Calculated properties

PoTe2 (space group P-3m1, No. 164) by r2SCAN+D4 → K_0 23 GPa
Al10Mg4LiNaTe20 (space group I-4, No. 82) by r2SCAN+rVV10 → mass per unit volume 4.22 g/cm^3, ΔE vs. competing phases 19 meV/atom, cohesive energy per atom 3.41 eV/atom
PdIn2O4 (space group P21/c) by HSE06 → calculated smallest valence-to-conduction band separation at the same k-point 2.74 eV, calculated E_g^SOC 2.00 eV
Ru8BeGa23 intermetallic (space group C2/m, No. 12) by r²SCAN → magnetic moment 0.00 μ_B/atom
Ta17Se3S4 (space group P4mm, No. 99) by r2SCAN+rVV10 → heat of formation -0.47 eV/atom
gadolinium titanium oxide (GdTiO3) (space group Pnma, No. 62), (121)-oriented surface by r²SCAN → E_surf 1.36 J/m²
Ta2Nb4AuBi intermetallic (space group Cmcm, No. 63), (010)-oriented surface by r²SCAN (remark: on (010), next to Au) → energy barrier for dissociating gaseous H2O on the surface (r²SCAN) 1.70 eV, kinetic barrier to dissociation of surface-bound H2O with the r2SCAN meta-GGA 1.90 eV, r²SCAN transition state energy for dissociative chemisorption of H2O 1.70 eV
(101) Zn3As2S2 surface (space group I41/amd, No. 141) by r2SCAN+rVV10 → E_surf 0.57 J/m²
osmium boride (Os2B) (space group P63/mmc, No. 194) by r²SCAN → K_0 388 GPa
rubidium zinc telluride (Rb2ZnTe2) (space group P42/mcm, No. 132) by r2SCAN+rVV10 → magnetic moment 0.00 μ_B/atom
Ti8C3N4 (space group R-3m) by r²SCAN → shear modulus μ 181 GPa, Young modulus 439 GPa
Hf9Pd8Sn7 (space group F-43m) by r²SCAN → calculated E_g 0.50 eV
CsSiB2 (space group I4/mmm, No. 139) by r2SCAN+rVV10 → heat of formation 0.01 eV/atom
potassium pentafluorotellurate (space group P4/nmm, No. 129) by HSE06 → calculated E_g 6.61 eV
lithium zinc aluminum selenide (LiZn2AlSe4) (space group I-42m, No. 121) by r²SCAN → mass per unit volume 4.37 g/cm^3, cohesive energy per atom 3.33 eV/atom
NbTaNa2Se2S2 (space group P-6m2, No. 187) by HSE06 → calculated smallest valence-to-conduction band separation at the same k-point 0.73 eV, calculated E_g^SOC 0.52 eV, mass per unit volume 5.98 g/cm^3, ΔE vs. competing phases 35 meV/atom
Tm3CuGeS7 (space group P63) by HSE06 (remark: 4f levels left out) → calculated smallest valence-to-conduction band separation at the same k-point 2.70 eV, calculated E_g^SOC 2.69 eV
lanthanum bismuth manganese oxide (LaBiMnO6) (space group P-31c, No. 163), (10-13)-oriented surface by r²SCAN → E_surf 1.06 J/m²
Fe2GeSi (space group P4/mmm, No. 123) by r²SCAN → volume per atom 10.9 Å³ per atom
RuAuAl2 intermetallic (space group P4/mmm, No. 123), (110)-oriented surface by r²SCAN → E_surf 1.35 J/m²
Bi5Te7 (space group C2/m), no spin by r2SCAN+rVV10 → heat of formation -0.19 eV/atom
In2BaSiTeS5 (space group P31, No. 144) by HSE06+D3 → calculated smallest valence-to-conduction band separation at the same k-point 2.62 eV, calculated E_g^SOC 2.59 eV, mass per unit volume 4.41 g/cm^3, ΔE vs. competing phases 52 meV/atom
SrCoAl intermetallic (space group P4/nmm, No. 129) by r²SCAN → largest local moment 1.36 Bohr magnetons, volume magnetization μ_0M 0.00 T, modulus of the electron spin polarization P(E_F) 0.00 %, energy by which FM order is favored over the best competing order -17 meV per magnetic atom
LiMg3InO5 (space group Cm) by r2SCAN+rVV10 → mass per unit volume 4.67 g/cm^3, ΔE vs. competing phases 19 meV/atom, cohesive energy per atom 4.99 eV/atom
Li23Nb8O32 (space group Cm) by r²SCAN → volume per atom 9.5 Å³ per atom
GeSiB5 (space group C2, No. 5) by r²SCAN → magnetic moment 0.00 μ_B/atom
magnesium platinum thallium antimonide (MgPt3TlSb) (space group P63/mmc, No. 194) by r2SCAN+rVV10 → heat of formation -0.44 eV/atom
(01-12) zinc hexafluorostannate surface (space group R-3, No. 148) by r²SCAN → energy of adsorption of CO using the density functional chosen for this attempt -0.46 eV, bond length of adsorbed CO 1.120 Å
Ba4Ni21Ga11 (space group Pmm2) by r²SCAN → shear modulus μ 41 GPa, Young modulus 103 GPa
Tl4Pa5O15 (space group P4/mmm) by r²SCAN → mass per unit volume 8.89 g/cm^3, ΔE vs. competing phases 71 meV/atom, cohesive energy per atom 6.41 eV/atom, electronic DOS g(E_F) 0.33 per eV per atom
titanium aluminum germanide (TiAl2Ge) (space group I-4m2, No. 119) by r²SCAN → magnetic moment 0.00 μ_B/atom
sulfur hexafluoride (space group P-3m1, No. 164) by r2SCAN+rVV10 → depth of the hole polaron level 3.36 eV, hole self-trapping energy 1.02 eV, activation energy for hole hopping 0.60 eV